Calculated properties

RPBE//rev-vdW-DF2 gives the reaction RuCl4* + H* → RuCl3* + HCl* on Al/Ru-terminated RuAl(110) (remark: this method puts whole depositions too far uphill) a reaction energy with each species adsorbed separately of 1.90 eV.
r2SCAN+rVV10 predicts that the reaction C2H5* → H* + C2H4(g) (β-hydride elimination; the group's β H atom goes to the C atom that bore the alkyl) at the two atoms of one dimer (C-C2H5 and C-H) on otherwise H-saturated diamond(001)-2×1 slab (1.01 nm² supercell) (remark: not checked against measurements) has an energy of reaction to the separated products of 1.03 eV.
RPBE//rev-vdW-DF2 gives the reaction NiCl* → Ni* + Cl* on Ni-terminated δ-Ni2Si(100) (axes b < a < c) precovered with 15.3 Si per nm² (supercell area of 1.05 nm²) (remark: this method puts whole depositions too far uphill; a bond is so stretched that an adsorbate may be little more than its pieces) a reaction energy with each species adsorbed separately of -0.35 eV.
RPBE//rev-vdW-DF2 gives the reaction Co(CH3C(O)CHC(CH2)O)(acac)2* → Co(acac)2* + CH3C(O)CHC(CH2)O* on Al/Co-terminated CoAl(110) (acac: acetylacetonate) (remark: this method puts whole depositions too far uphill; close to its periodic image, so may depend on the cell's size; the program warned about an electronic state) a reaction energy with each species adsorbed separately of -1.45 eV.
rev-vdW-DF2 predicts that the surface reaction CF<sub>3</sub>C(O)O_ads → CF<sub>2</sub>C(O)O_ads + F_ads on single-crystal Rh(100) (remark: not checked against measurements) has a reaction energy with each species adsorbed separately of -0.22 eV.
rev-vdW-DF2 gives the reaction Hf(NH3)Cp2* → Hf(NH2)Cp2* + H* on Hf/N-terminated HfN(100) (remark: this method puts whole depositions too far uphill) a reaction energy with each species adsorbed separately of -1.27 eV.
RPBE//rev-vdW-DF2 gives the reaction CH3OH* → CH3* + OH* on Ru(0001) precovered with 1.3 cod per nm² (1.59 nm² cell, cod: 1,5-cyclooctadiene) (remark: not checked against measurements) a reaction energy with each species adsorbed separately of -0.37 eV.
rev-vdW-DF2//r2SCAN+rVV10 gives the etch step *Mo + *OH + HF(g) → *Mo-F + H2O(g) (HF turning OH into H2O; once the site has reacted with 1 HF) on Mo(110), with half a layer of O in threefold hollows (2×1) (1.12 nm² cell) (remark: not checked against measurements) an E<sub>rxn</sub> at the best site found, isolated reactants to isolated products of 0.14 eV.
r2SCAN+rVV10 predicts that the reaction Al-O + H2 → Al-H + H-O of one molecule with one Al-O bond in amorphous Al3O3N (at one 1.78 Å bond picked for a low product, with the attacked Al bonded to 4 O and 1 N, and the leaving O to 3 Al at angles of 131° and 134° to the bond) (remark: this method missed its lab check on reaction energies; a learned potential made the glass; other bonds change too; the search is unsure in glasses with a metal; the attacked bond doesn't fully break) has an energy of reaction from the separated gas molecule and glass, negative when energetically favored of 0.27 eV.
RPBE//r2SCAN+rVV10 gives the reaction O-H* + O-Ti(OtBu)3* → (O)2Ti(OtBu)2* + tBuOH (later ligand exchange; following O-H* + Ti(OtBu)4 → O-Ti(OtBu)3* + tBuOH; the grafted Ti is bonded to one O and one OH of the surface) on anatase TiO<sub>2</sub>(001) with a terminal hydroxyl coverage of 4.7 OH/nm² (1.28 nm² supercell) (remark: not checked against measurements) an energy of reaction to the separated products of 0.20 eV, a reaction energy including product desorption, at the best site found of -0.56 eV, a ΔE<sub>r</sub> to the adsorbed product state, prior to desorption of 0.19 eV and an E<sub>des</sub> of the gaseous product of 0.01 eV.
RPBE//rev-vdW-DF2 gives Cl atom transfer from adsorbed Al(CH<sub>3</sub>)Cl<sub>2</sub> to the Al-terminated Ni<sub>2</sub>Al<sub>3</sub>(10-11) surface, leaving Al(CH<sub>3</sub>)Cl* (remark: this method puts whole depositions too far uphill) a reaction energy with each species adsorbed separately of 0.10 eV.
r2SCAN on r2SCAN+rVV10 geometries predicts that the reaction Sr-O + HCl → Sr-Cl + H-O of one molecule with one Sr-O bond in vitreous SrTiO<sub>3</sub> (attack at Sr in 8-fold O coordination, breaking a typical 2.5 Å bond to O, which has 1 Ti and 3 Sr nearest neighbors and bond angles of 94°, 106° and 114° with that bond) (remark: the same calculation in r2SCAN+rVV10 missed its lab check on reaction energies; a learned potential made the glass; other bonds change too; the search is unsure in glasses with a metal; the molecule falls apart with no barrier; the attacked bond doesn't fully break) has an energy of reaction from the separated gas molecule and glass, negative when energetically favored of -0.11 eV.
optB88-vdW//rev-vdW-DF2 predicts that the elementary step cyclo[C(CH<sub>3</sub>)(SiH<sub>3</sub>)CHCHCHCH]* → cyclo[C(CH<sub>3</sub>)(SiH<sub>2</sub>)CHCHCHCH]* + H* on ZrSi<sub>2</sub>(021) with Si termination (lattice setting c < a < b) (remark: not checked against measurements) has a reaction energy with each species adsorbed separately of -0.91 eV.
RPBE//rev-vdW-DF2 predicts that adsorbed SiH<sub>2</sub>CH<sub>3</sub> splitting into adsorbed CH<sub>3</sub> and SiH<sub>2</sub> on the C54-TiSi<sub>2</sub>(131) slab (Si/Ti-terminated, axes a < b < c) (remark: not checked against measurements) has a reaction energy with each species adsorbed separately of 0.27 eV.
RPBE//rev-vdW-DF2 gives the reaction iPr-amd* → CH3CH(CH3)NC(CH3)NC(CH3)CH3* + H* on Al/Cu-terminated θ-CuAl2(101) (iPr-amd: N,N'-diisopropylacetamidinate) (remark: not checked against measurements) a reaction energy with each species adsorbed separately of 0.47 eV.
RPBE//r2SCAN+rVV10 predicts that the etch step (*Ge)(*GeF)GeF2 + F(g) → (*GeF)GeF3 + *Ge• (F• breaking the Ge-Ge back bond; once the site has reacted with 1 F2) on Ge(110):F with one F per top Ge (1.36 nm² supercell) (remark: not checked against measurements) has a ΔE<sub>rxn</sub> (separated reactants → product) of -3.29 eV and an energy of reaction at the most stable site found, referenced to the separated reactants of -3.69 eV.
rev-vdW-DF2 on r2SCAN+rVV10 geometries gives the reaction Al-O + CH3OH → Al-OCH3 + H-O of one molecule with one Al-O bond in vitreous LaAlO<sub>3</sub> (at a 1.72 Å scissile bond chosen as representative, where the attacked aluminum has 4 O ligands and the leaving oxygen binds 1 Al and 2 La at 127° and 127° to the bond) (remark: the same calculation in r2SCAN+rVV10 missed its lab check on reaction energies; a learned potential made the glass; other bonds change too; the search is unsure in glasses with a metal; the molecule splits at another bond first; the attacked bond doesn't fully break) an energy of reaction from the separated gas molecule and glass, negative when energetically favored of 2.15 eV.
rev-vdW-DF2//r2SCAN+rVV10 predicts that the etch step (*Si)3SiH + OH(g) → (*Si)3Si• + H2O(g) (OH• taking H) on Si(111), with one H on each top Si atom (1.15 nm² cell) (remark: not checked against measurements) has an E(separated products) − E(separated reactants) of -1.92 eV, a reaction energy ΔE<sub>r</sub> (free reactants to adsorbed products, desorption excluded) of -2.07 eV and a desorption energy of the gas-phase product of 0.15 eV.
r2SCAN+rVV10//rev-vdW-DF2 predicts that scission of Al(CH<sub>3</sub>)BrCl* into AlBrCl* and CH<sub>3</sub>* on Al-terminated ZrAl<sub>3</sub> (110) in the D0₂₃ (ZrAl3-type) structure (remark: this method puts whole depositions too far uphill) has a reaction energy with each species adsorbed separately of 0.37 eV.
optB88-vdW//rev-vdW-DF2 predicts that the surface reaction CHC(O)CCHO_ads → CC(O)CCHO_ads + H_ads on single-crystal Ir(100) (remark: not checked against measurements) has a reaction energy with each species adsorbed separately of 0.36 eV.
r2SCAN+rVV10 predicts that the reaction Se-Se + CH3OH → Se-OCH3 + H-Se of one molecule with one Se-Se bond in vitreous GeSe<sub>2</sub> (at one 2.38 Å bond picked for a low transition state, with the attacked Se bonded to 1 Ge and 1 Se, and the leaving Se to 1 Ge and 1 Se at an angle of 96° to the bond) (remark: this method missed its lab check on reaction energies; a learned potential made the glass; counted from a lower form of the glass) has an energy of reaction from the separated gas molecule and glass, negative when energetically favored of 0.91 eV.
rev-vdW-DF2 predicts that Zn(C<sub>2</sub>H<sub>5</sub>)(acac)(a) → Zn(C<sub>2</sub>H<sub>5</sub>)(a) + acac(a) on cobalt(0001) (acac: acetylacetonate) (remark: this method puts whole depositions too far uphill; a bond is so stretched that an adsorbate may be little more than its pieces) has a reaction energy with each species adsorbed separately of -0.45 eV.
RPBE//rev-vdW-DF2 gives the reaction SiH4* → SiH3* + H* on Co/Si-terminated CoSi(100) precovered with 1.9 (EtCp) per nm² (1.56 nm² cell) (remark: not checked against measurements; it may split as it lands) a reaction energy with each species adsorbed separately of -0.16 eV.
rev-vdW-DF2//r2SCAN+rVV10 gives the etch step *AlF2 + *O + HF(g) + H2O(g) → *AlF2-F + *O-H + H2O(g) (HF splitting its H-F bond over AlF2 and O, with H2O as the proton's relay) on α-Al<sub>2</sub>O<sub>3</sub>(0001) covered by 5.1 terminal F and 5.1 bridging F atoms per nm² (cell area 1.37 nm²) (remark: not checked against measurements; other bonds change too; the product isn't quite the equation's) an E(separated products) − E(separated reactants) of -0.30 eV and a reaction energy ΔE<sub>r</sub> (free reactants to adsorbed products, desorption excluded) of -1.39 eV.
r2SCAN+rVV10 predicts that the etch step (*N)2SiF2 + PF3(g) → (*N)SiF3 + *N(PF2) (PF3 breaking the Si-N back bond; once the site has reacted with 1 HF; the site also has a dative bond to *NH2) on β-Si<sub>3</sub>N<sub>4</sub>(0001) with surface group densities of 6.0 nm⁻² for NH<sub>2</sub> and 6.0 nm⁻² for NH (cell area 1.50 nm²) (remark: not checked against measurements; other bonds change too) has a ΔE (separated reactants → product) of 0.84 eV and an energy of reaction from isolated reactants to product at the most favorable site sampled of 0.21 eV.
RPBE//r2SCAN+rVV10 gives the etch step *PH2 + *PH → *P + PH3(g) (PH3 forming from PH2 and a neighbouring PH; once the site has reacted with 3 HF) on clean InP(110) (1.47 nm² supercell) (remark: not checked against measurements; other bonds change too; the initial surface may have a lower form; the reference surface relaxed to a lower form) a reaction energy with products at infinite separation, best site found of 0.71 eV.
RPBE//r2SCAN+rVV10 predicts that the etch step (*C)3Si• + ClF3(g) → (*C)3SiF + ClF2(g) (the dangling bond taking F from ClF3) on 4H-SiC(0001) with a monolayer of H (one on each outermost Si atom) (cell area 0.98 nm²) (remark: not checked against measurements; a structure isn't fully relaxed; on the hexagonally stacked one of this polytype's two terraces) has an E(separated products) − E(separated reactants) of -4.23 eV.
r2SCAN+rVV10 gives the reaction NH3 → NH2* + H* (dissociative adsorption) on bare α-quartz SiO2(0001), closed by siloxane bridges (1.44 nm² cell) (remark: not checked against measurements; another bond may react more easily; may be largely strain) a product energy relative to the isolated reactants of 1.67 eV.
r2SCAN+rVV10//rev-vdW-DF2 predicts that the surface reaction CH<sub>3</sub>CH(CH<sub>2</sub>)NC(CH<sub>3</sub>)NCH(CH<sub>3</sub>)CH<sub>3</sub>_ads → CH<sub>3</sub>CH(CH<sub>2</sub>)NC(CH<sub>2</sub>)NCH(CH<sub>3</sub>)CH<sub>3</sub>_ads + H_ads on NiSi(010) terminated by both Ni and Si atoms (axis convention b < a < c) (remark: not checked against measurements; the surface itself rearranges) has a reaction energy with each species adsorbed separately of -0.36 eV.
rev-vdW-DF2 on r2SCAN+rVV10 geometries predicts that the reaction Si-O + HF → Si-F + H-O of one molecule with one Si-O bond in vitreous CaMgSi<sub>2</sub>O<sub>6</sub> (for one 1.6 Å Si–O bond chosen for a low-energy transition state, attacked Si bonded to 4 O, leaving O bonded to 1 Si and 2 Ca at 94° and 134° to that bond) (remark: the same calculation in r2SCAN+rVV10 missed its lab check on reaction energies; a learned potential made the glass; other bonds change too; the search is unsure in glasses with a metal; the attacked bond doesn't fully break) has an energy of reaction from the separated gas molecule and glass, negative when energetically favored of -0.40 eV.
r2SCAN+rVV10 predicts that the reaction WF4* → WF3* + F* (further dissociation; following WF6 → WF5* + F* and then WF5* → WF4* + F*; the grafted W is bonded to four W of the surface) on unpassivated W(110) surface (1.13 nm² supercell) (remark: not checked against measurements) has a reaction energy ΔE of -0.19 eV and a reaction energy for forming the product at the most favourable site found of -0.31 eV.
optB88-vdW//rev-vdW-DF2 predicts that HI(ads) → H(ads) + I(ads) on NiSi<sub>2</sub>(111) (Si termination) with 6.9 I nm⁻² preadsorbed (supercell area of 1.15 nm²) (remark: not checked against measurements; an adsorbed state may be short-lived) has a reaction energy with each species adsorbed separately of -0.84 eV.